DFT results

r²SCAN gives ZnRu$_{5}$Sc$_{6}$ (Immm) a stiffness coefficient c$_{11}$ of 218 GPa, a stiffness coefficient c$_{12}$ of 87.5 GPa, a stiffness coefficient c$_{13}$ of 108 GPa, a stiffness coefficient c$_{22}$ of 230 GPa, a stiffness coefficient c$_{23}$ of 92.3 GPa and a stiffness coefficient c$_{33}$ of 219 GPa.
r2SCAN+rVV10 gives SbTe$_{5}$ (P2/m) a stiffness coefficient c$_{11}$ of 42.2 GPa, a stiffness coefficient c$_{12}$ of 52.8 GPa, a stiffness coefficient c$_{13}$ of 36.2 GPa, a stiffness coefficient c$_{22}$ of 78.4 GPa, a stiffness coefficient c$_{23}$ of 31.8 GPa and a stiffness coefficient c$_{33}$ of 52.8 GPa.
r2SCAN+U predicts that YFeCrO5 (P21/c) has a stiffness coefficient c$_{46}$ of -0.8 GPa.
r²SCAN gives InZnPdRh (Pmmm) a stiffness coefficient c$_{44}$ of 71.4 GPa, a stiffness coefficient c$_{55}$ of 87.8 GPa and a stiffness coefficient c$_{66}$ of 95.8 GPa.
r²SCAN predicts that La2Ru2Ge2C (C2/m) has a stiffness coefficient c$_{46}$ of 2.3 GPa.
r²SCAN predicts that Al$_{2}$GaFe$_{3}$ (Pmmm) has a stiffness coefficient c$_{44}$ of 83.9 GPa, a stiffness coefficient c$_{55}$ of 88.7 GPa and a stiffness coefficient c$_{66}$ of 86.5 GPa.
r2SCAN+U gives V$_{8}$BaO$_{16}$ (P$\bar{1}$) a stiffness coefficient c$_{45}$ of 0.1 GPa, a stiffness coefficient c$_{46}$ of -1.5 GPa and a stiffness coefficient c$_{56}$ of 0.2 GPa.
r²SCAN predicts that Ag5Al6 (C2/m) has a stiffness coefficient c$_{44}$ of 43.9 GPa, a stiffness coefficient c$_{55}$ of 40.2 GPa, a stiffness coefficient c$_{66}$ of 43.0 GPa, a stiffness coefficient c$_{15}$ of 0.5 GPa, a stiffness coefficient c$_{25}$ of 0.5 GPa and a stiffness coefficient c$_{35}$ of 3.1 GPa.